{"compound": "the reaction CH2C(CH2)O* + O* → CH2C(CH)O* + OH* on Ru(10-15)", "method": "rev-vdW-DF2", "remark": "this method missed its lab check", "activation barrier from reactants adsorbed at infinite separation [eV]": 1.71}
{"compound": "the reaction MoO2F2* + Si* → MoO2F* + SiF* on Mo(110)", "method": "optB88-vdW//rev-vdW-DF2", "remark": "the same calculation in rev-vdW-DF2 missed its lab check", "activation barrier from reactants adsorbed at infinite separation [eV]": 0.44}